Q: What does r2SCAN on r2SCAN+rVV10 geometries give for a free-standing (011) slab of polar orthorhombic (Pca21) HfO2 with 8 cation layers (polarization axis c, -1.5% applied biaxial strain, 1 OH⁻ bound to the positively poled surface and as many H⁺ to the negatively poled one per 36 Å² cell) (remark: not checked against measurements; the bare film is only metastable)?
A: The energy change from the bare film (per pair of charges put on the faces, taking up H2O, negative if favorable) is -3.775 eV.

Q: What does r2SCAN on HSE06 geometries give for a pair made of Li in an interstitial position and a Mn dopant on a Ga site in wurtzite gallium nitride in P6_3mc, #186 (charge 0, spin 5/2, about Cs symmetry, nucleus: Ga with 4 N at 1.90 to 1.96 Å, 3.09 Å from the atom with the most spin, mean of 2 alike)?
A: The quadrupole coupling eQVzz/h of ⁶⁹Ga is -10.0 MHz and the net spin on the atom (in its Voronoi cell) is 0.014 electrons.